Calculated properties

With r²SCAN, we obtain for a C-on-Si antisite complexed with Si-site Sc (C$_{\mathrm{Si}}$–Sc$_{\mathrm{Si}}$) in 4H-SiC (P6$_{3}$mc, No. 186) (charge-state-specific ground-state geometry) (remark: its two charges lie on unlike sites or axes; not checked against measurements) a trap level E$_{t}$ − E$_{v}$ (0/-1) of 0.94 eV, a rate of change with pressure of E$_{T}$ − E$_{V}$ for the (0/-1) level of -28 meV/GPa and a pressure derivative of the (0/-1) level depth below the conduction-band minimum of 30 meV/GPa. Calculations on an O atom (bonded to 2 In and 1 Ga; to 3 In and 1 Ga without the defect; 2.75 Å from the defect) at an O vacancy (charge +2; the missing O was bonded to 2 In and 1 Ga; nearest metals Ga at 2.0 Å, In at 2.0 Å, In at 2.5 Å, In at 3.4 Å and In at 3.4 Å) in amorphous In-Ga oxide (In:Ga = 2:1) with HSE06 on r²SCAN geometries (remark: such values missed their lab check; a learned potential made the glass) yield a C_Q(¹⁷O) of 5.74 MHz. With PW6B95-D3(BJ)//ωB97X-D3(BJ), we obtain for the gas-phase protolysis MoH2(EtCp)2 + HI → MoH2(EtCp)I + EtCpH (EtCpH: 1-ethylcyclopentadiene) (remark: the same calculation in ωB97M-V missed its lab check on transition metals' reaction enthalpies) a heat of reaction ΔH at 298 K of 130.2 kJ mol⁻¹. With r²SCAN on r²SCAN+rVV10 geometries, we obtain for a surface N atom (bonded to 3 H and Ga; donating an H bond to Br, donating an H bond to N; 0.1 Å above the adsorbate-free surface's top heavy atom) beside reacted HBr (split into Br (with no bond to the surface) and H (on N)) on GaN(10$\bar{1}$0) with one NH$_{2}$ on each surface Ga atom and one H on each surface N atom (coverage = 1.01/nm2) (remark: other products may be lower) a ground-state Bader charge of N of -1.38 e and a Bader charge of N with the core hole (hole charge included) of -1.34 e. With r²SCAN with half a core hole, we obtain for an O atom (neighbours Ga at 1.80 Å (which has 4 O), Ga at 1.84 Å (5 O), Zn at 2.01 Å (4 O)) in a-Ga-Zn-O (cation ratio Ga:Zn = 1:2) (defect-free quenched configuration #4, spectral broadening 1 eV, measured ZnO peak used as the energy calibration standard) (remark: such values missed their lab check; a learned potential made the glass) an energy of the 5th of 5 peaks in the oxygen K-edge X-ray absorption spectrum of 543.7 eV. With r²SCAN, we obtain for an O atom (bonded to 2 In and 2 Zn; 3.46 Å from the defect) at an O vacancy (charge +2; the missing O was bonded to 2 In and 2 Zn; nearest metals In at 2.0 Å, In at 2.2 Å, Zn at 2.6 Å, Zn at 2.9 Å and Zn at 3.1 Å) in a-InGaZnO (In:Ga:Zn = 3:1:1) (remark: such values missed their lab check; a learned potential made the glass; includes a lasting rearrangement of the glass) a C_Q(¹⁷O) of -2.16 MHz and a quadrupolar asymmetry of 0.83. Calculations on an O atom (of a hydroxyl; neighbours Zn at 1.95 Å (which has 4 O), Zn at 1.99 Å (4 O), Zn at 2.10 Å (4 O); H at 1.023 and 2.28 Å; 1.02 Å from the defect) at two interstitial H from a split H2 (charge 0; as one H on metal and a hydroxyl; the metals nearest to either H are In at 1.9 Å, Zn at 2.4 Å, Zn at 2.4 Å, Zn at 2.5 Å and Zn at 2.5 Å) in a-InGaZnO (In:Ga:Zn = 2:1:2) with HSE06 ΔSCF on r²SCAN geometries (remark: a learned potential made the glass) yield an O 1s chemical shift in binding energy, referenced to the average of all O sites in the defect-free film of 1.37 eV. With HSE06, we obtain for a vacant In site near the interface of Al$_{2}$O$_{3}$ with In-terminated InP(001) (9.4 Å into the InP from interface 2, the lower cation-terminated (001) face of InP against Al2O3, at a site bonded to 4 P) (remark: one site in one model; a metastable level; the defect moves or rebonds away from this site; this method missed its lab check) a defect transition level (+1/0) above E$_{V}$ of InP of 1.23 eV, a thermodynamic transition level (+1/0), energy below the conduction band edge of InP of 0.09 eV, an ε(+1/0) − E$_{VBM}$, a-Al$_{2}$O$_{3}$ of 2.46 eV, an E$_{CBM}$(a-Al$_{2}$O$_{3}$) − ε(+1/0) of 2.98 eV, a defect transition level (0/-1) above E$_{V}$ of InP of 1.30 eV and a thermodynamic transition level (0/-1), energy below the conduction band edge of InP of 0.02 eV. With r²SCAN, we obtain for substitutional Co solute on the Ta site at a coherent (112) twin boundary in Ta (Im$\bar{3}$m, No. 229) (translated along the interface relative to the ideal geometry) a net atomic charge of Co from Bader analysis, site nearest the fault plane of -0.82 e, a d$_{min}$(Co–X) at the site nearest the fault plane, X = any neighboring atom of 2.696 Å, a Bader charge on Co in the bulk-like region far from the fault of -0.82 e, a nearest-neighbor distance of Co far from the fault of 2.779 Å and a ΔV$_{rel}$ at a site remote from the fault plane of -6.9 Å³. With binary-encounter-Bethe (BEB) theory on G0W0 levels//ωB97X-D3(BJ), we obtain for gaseous SiH3Br (name: bromosilane) (remark: not checked against measurements) a total ionisation cross section σ$_{ion}$ for 100 eV electrons of 8.08 Å², a total ionisation cross section σ$_{ion}$ for 200 eV electrons of 5.96 Å², a total ionisation cross section σ$_{ion}$ for 500 eV electrons of 3.30 Å² and a total ionisation cross section σ$_{ion}$ for 1000 eV electrons of 1.95 Å². With HSE06 on r²SCAN geometries, we obtain for a Ga atom (bonded to 5 O; 3.20 Å from the defect) at an O vacancy holding one H (charge -1; as H on metal; the missing O was bonded to 1 In and 2 Ga; nearest metals Ga at 1.6 Å, In at 1.7 Å, Ga at 2.1 Å, Ga at 3.2 Å and Ga at 3.8 Å) in a-In-Ga-O (cation ratio In:Ga = 1:2) (remark: such values missed their lab check; a learned potential made the glass; metals trap two of the electrons, and in HSE06 such forms are almost never as stable as charge +1) a ⁷¹Ga quadrupolar coupling constant C_Q of 17.0 MHz. With r²SCAN+rVV10, we obtain for wz-BeO (stress-free, lowest unconstrained path found for polarization reversal in 48 formula units) (remark: not checked against measurements) a polarization reversal barrier of 62.3 meV per formula unit. With DD-RSH-CAM, we obtain for interstitial H in rock-salt PbSe (Fm-3m) (remark: a charge may not be stable; a further charge may be stable; this method missed its lab check) a highest stable charge state of 1 e and a minimum stable charge state of -1 e. Calculations on a substitutional Si impurity complexed with a monovacancy (Si$_{\mathrm{Ge}}$–Vac$_{\mathrm{Ge}}$) in diamond-cubic Ge (M$_{tot}$ = 1 μ_B at q = -1, M$_{tot}$ = 2 μ_B at q = -2) with HISS (remark: the spin is unsure; the pair isn't bound at some charges; from an extrapolated curve; such barriers missed their lab check, and real ones can be far lower) yield a classical electron capture barrier at charge -1 from the configuration coordinate diagram of 0.40 eV. With RPBE, we obtain for interfacial Zn at coincident Cu(111)/3C-SiC($\bar{1}$$\bar{1}$$\bar{1}$) (C-terminated) (areal solute density 1/0.72 nm⁻², commensurate 13:9 surface cells, θ = 13.9°, ε(SiC) = -1.4%, -1.4%) (remark: the same calculation in r2SCAN missed its lab check; an idealized interface, with no sites tried inside the SiC) a Rice-Wang ΔW$_{sep}$ per solute, solute retained on the cleaved Cu surface (< 0 embrittling) of -0.14 eV. Calculations on arsenic-doped R3m InGaZnO$_{4}$ with a dopant concentration of 1.4×10²¹ cm⁻³ (11.1% of the indium sites) (crystalline, Ga and Zn in distinct layers, ordered neutral dopants, lattice constants fixed at pristine r2SCAN values, dopant site symmetry m, SOC neglected) with r²SCAN (remark: not checked against measurements; another form is close in energy, and other methods may prefer it) yield a dopant-induced VB edge shift (host-core reference) of 0.009 eV, a retained spectral weight at the valence band maximum (VBM) of 98 % and an As character at the top of the valence band of 0.0 %. Calculations on an ordered monolayer of the carboxylic acid C19H38O2 (R-COOH → RCOO* + H*, R = octadecyl, H* on a surface anion) on bare α-Al2O3(0001) (2.56 molecules per nm², 1 per cell) with rev-vdW-DF2 (remark: this kind of calculation missed its lab check; such changes were mostly too negative) yield a coating-induced vacuum level shift without band bending of -0.92 eV. With r²SCAN, we obtain for iodine-doped R3m InGaZnO$_{4}$ with a dopant concentration of 1.4×10²¹ cm⁻³ (2.78% of the oxygen sites) (Ga, Zn in separate layers, ordered array of neutral dopants, site adjacent to 1 Ga and 3 Zn atoms, undoped-host r2SCAN cell, SOC off) (remark: not checked against measurements) a dopant-induced CB edge shift (host-core reference) of -0.004 eV, a fraction of spectral weight preserved at the conduction band edge of 94 % and an I contribution to the conduction band minimum of 1.2 %. With r²SCAN on HSE06 geometries, we obtain for Ti-site Mo (Mo$_{\mathrm{Ti}}$) in tetragonal SrTiO$_{3}$ (charge 0, spin 1, about C4h symmetry, nucleus: O with 1 Mo at 1.96 Å, 1 Ti at 1.97 Å and 2 Sr at 2.70 to 2.71 Å, 1.96 Å from the atom with the most spin, mean of 4 alike) (remark: some of the distortion may be the host's own; in a test radical the isotropic part was over 25% off the all-electron value) a ¹⁷O isotropic hyperfine coupling constant of -0.20 MHz and a uniaxial hyperfine constant b of the oxygen-17 nucleus (A∥ = a + 2b) of -2.60 MHz. Calculations on indium at the coincidence-lattice interface of molybdenum (110) with the (0001) face of β-phase Si$_{3}$N$_{4}$ (areal solute density 1/1.05 nm⁻², commensurate 15:2 surface cells, θ = 19.5°, ε(Si$_{3}$N$_{4}$) = 3.6%, 1.5%) with PBEsol (remark: the same calculation in r2SCAN missed its lab check; an idealized interface, with no sites tried inside the Si3N4; the fracture surfaces are metastable; the parted face has a broken bond, near which the guest sits; includes a transfer of charge that parted faces wouldn't have) yield a ΔW$_{sep}$ per solute atom (Rice-Wang), solute on the Si$_{3}$N$_{4}$ fracture surface, negative for embrittlement of -1.39 eV. With r²SCAN, we obtain for O-site N complexed with O-site N (N$_{\mathrm{O}}$–N$_{\mathrm{O}}$) in MgO (Fm$\bar{3}$m, No. 225) (charge-state-specific ground-state geometry) (remark: not checked against measurements) a V$_{rel}$ (q = +3, E$_{F}$ = VBM) of 22.3 Å³ and a relaxation volume ΔV$_{rel}$ of the +3 charge state, Fermi energy at the conduction band edge of 51.7 Å³. With HSE06, we obtain for the O-site F dopant in a-In$_{2}$O$_{3}$ (at an O site with original In–O bond lengths of 2.12, 2.12, 2.18 and 2.25 Å) (remark: a learned potential made the glass; not checked against measurements; one site in one model) a Fermi level, counted upwards from the conduction band minimum, at which the ion takes two electrons and parts into a neutral O vacancy and a distant ion (charge +1) of 1.05 eV. Calculations on the band of the umbrella of CH3 bonded to C (mixed with the wag of CH2 bonded to C and N; 2 modes per cell) at the reacting site after the step O-H* + SiMe3(NEt2) → O-SiMe2(NEt2)* + CH4 on a-SiO$_{2}$ (4.1 OH/nm²) (cell covering 1.5 square nanometres) with r²SCAN+rVV10 (remark: one small patch, and a learned potential made the glass; the product may have lower forms) yield a contrib. of named motion to band of 58 %. With r²SCAN-D4/SMD//B3LYP-D4, we obtain for Si-Si bond cleavage in SiH(OSiH$_{3}$)(SiH$_{3}$)-SiH$_{3}$ (a cluster model of the native oxide on silicon) by NH$_{2}$O⁻ in aqueous solution (with 3 extra explicit water molecules and 1 M etchant, via an associative route) (remark: this method missed its lab check) a maximum Gibbs energy rise from the reactants or any minimum to a later transition state at 25 °C of 53.4 kJ mol⁻¹ and a log10 of the pseudo-first-order Eyring rate constant per bond in s⁻¹ at 25 °C and 1 mol/L etchant of 3.4. With r²SCAN ΔSCF on r²SCAN+rVV10 geometries, we obtain for a C atom (bonded to H, O and 2 C) of intact adsorbed iPrOH on wurtzite ZnO(10$\bar{1}$0) bearing 11.9 F per nm² after fluorination (coverage = 0.75/nm2) (remark: not checked against measurements; the surface is metastable, as it has a lower form; a bond of the surface opens) a ΔE$_{B}$(C 1s) relative to C(H, O, 2 C) in gaseous iPrOH of 0.99 eV, an initial-state part of the C 1s shift (relative to C bonded to H, O and 2 C in gaseous iPrOH) of 1.98 eV and a final-state (screening) part of the C 1s shift (relative to C bonded to H, O and 2 C in gaseous iPrOH) of -0.99 eV. With r²SCAN with a full core hole, we obtain for an O atom (neighbours Ga at 1.85 Å (which has 4 O), Ga at 1.86 Å (4 O), Ga at 1.97 Å (4 O)) in low-density a-InGaZnO$_{4}$ model with ρ = 4.75 g·cm⁻³ (defect-free quenched configuration #8, spectral broadening 1 eV, measured ZnO peak used as the energy calibration standard) (remark: not checked against measurements; a learned potential made the glass) an O K-edge XAS peak cross-section (1st of 2 peaks) of 1.46 Mb and a peak absorption cross section at the oxygen K edge (2nd peak out of 2) of 0.79 Mb. With LAK ΔSCF on r²SCAN geometries, we obtain for an O atom (neighbours Ga at 1.88 Å (which has 4 O), Zn at 2.06 Å (4 O), Zn at 2.12 Å (5 O), In at 2.25 Å (6 O)) in a-InGaZnO (In:Ga:Zn = 5:1:3) (melt-quench model no. 6, without defects) (remark: not checked against measurements; a learned potential made the glass) an O 1s chemical shift in binding energy, referenced to the average of all O sites in the defect-free film of 0.34 eV. Calculations on Sc on Zr's site next to Ta on Zr's site in monoclinic ZrO2 (P21/c) (charge -1, spin 1/2, about C1 symmetry, nucleus: O with 3 Zr at 2.15 to 2.27 Å and 1 Ta at 2.16 Å, 2.16 Å from the atom with the most spin) with HSE06 yield a ¹⁷O isotropic hyperfine coupling constant of 0.90 MHz, a uniaxial hyperfine constant b of the oxygen-17 nucleus (A∥ = a + 2b) of -3.77 MHz, an electric quadrupole interaction constant eQV_zz/h of O-17 of -1.09 MHz, a η$_{EFG}$ of 0.89, an integrated spin magnetization in the atom's Voronoi volume of 0.038 electrons and a site-projected net spin of p character (PAW sphere) of 0.007 electrons. Calculations on a Ru atom (in O2Ru; bonded to 2 O, and to 3 W of the surface) of reacted RuO4 (split into O2Ru (on W) and 2 × O (on W)) on W(110) with one threefold-site O atom per two top-layer W atoms (2×1 periodicity) (coverage = 0.88/nm2) with r²SCAN on r²SCAN+rVV10 geometries (remark: other products may be lower) yield a ground-state Bader charge of Ru of 0.26 e, a Bader charge of Ru with the core hole (hole charge included) of 0.04 e and an adsorbate's uptake of Bader electrons in response to core ionisation (overstates the charge transfer) of 1.12. With r²SCAN, we obtain for an interfacial O-vacancy–2H complex at the Al$_{2}$O$_{3}$/GaAs(001) interface with As termination (a-Al$_{2}$O$_{3}$ region, 1.8 Å from interface 1 (top face of As-terminated GaAs(001) facing Al$_{2}$O$_{3}$)) (remark: one site in one model; one charge is only metastable; the passivant doesn't stay bonded at the defect; its depth differs with its charge; the same calculation in HSE06 missed its lab check) a defect transition level (+2/0) above E$_{V}$ of GaAs of -1.57 eV and a defect transition level (+1/0) above E$_{V}$ of GaAs of -3.49 eV. With LAK on r²SCAN geometries, we obtain for an O atom (bonded to 2 In and 1 Ga; 2.39 Å from the defect) at an O vacancy (charge 0; the missing O was bonded to 3 In; nearest metals In at 1.9 Å, In at 1.9 Å, In at 2.5 Å, In at 3.0 Å and Ga at 3.4 Å) in a-InGaZnO (In:Ga:Zn = 3:2:1) (remark: such values missed their lab check; a learned potential made the glass) a C_Q(¹⁷O) of 5.35 MHz. With HSE06 on r²SCAN geometries, we obtain for an O atom (bonded to 1 In, 2 Ga and 1 Zn; 3.44 Å from the defect) at interstitial H (charge -1; as H on metal; nearest metals Zn at 1.6 Å, Ga at 1.7 Å, Ga at 3.2 Å, Ga at 3.5 Å and Zn at 3.6 Å) in a-InGaZnO (In:Ga:Zn = 2:3:1) (remark: such values missed their lab check; a learned potential made the glass; usually not the lowest form at this charge) a C_Q(¹⁷O) of 5.07 MHz.